Simulation summary

Calculations on Ge_P in As2In4PSb in P-4m2 (substituted fraction x = 1/4) with DFT-HSE06 (remark: doubtful: it includes the strain energy of another functional's geometry) yield a substitution energy E_sub of 1.47 eV.

With BEEF-vdW, we obtain for O3PtSr in Cmcm a computed electronic band gap of 1.06 eV.

With DFT-r2SCAN, we obtain for Hf_Y in CsTe3YZn in Cmcm (substituted fraction x = 1/6) a substitution energy E_sub of 2.88 eV.

With r2SCAN+rVV10, we obtain for Co substituting for Zn (6-fold site) in Zn2TiO4 in P4322 (1 in 8) a total spin moment per cell of 3 μB and a largest single-site spin moment (m_max) of 2.616 μB.